First-principles data

r2SCAN+rVV10 run on pseudomorphic Zr/Nb(100), film thickness of 2 monolayers finished: workfunction = 3.95 eV, shortest distance between the first layer and substrate Nb atoms = 3.00 angstrom, average Bader charge of the first-layer atoms = 0.55 e, unsigned Hirshfeld spin moment per atom in the outermost layer = 0.56 μ_B, first moment of the top layer's d-projected DOS relative to E_F = 1.49 eV
DD-PBE0 on HSE06 geometries run on ferroelectric orthorhombic hafnia, pair made of H at an interstitial site and H at an interstitial site (H_i–H_i), charge +1, spin 1/2, about C1 symmetry, nucleus: Hf with 7 O at 2.03 to 2.27 Å, 4.65 Å from the atom with the most spin (remark: hardly checked against measurements for such a metal; this charge is never the stable one; the electron may be partly the host's own; the orbital term is left out, and may be large; the isotropic part lacks core polarization) finished: ¹⁷⁷Hf Fermi contact hyperfine interaction = 23.1 MHz, dipolar ¹⁷⁷Hf hyperfine coupling constant T (A∥ = a_iso + 2T) = 0.74 MHz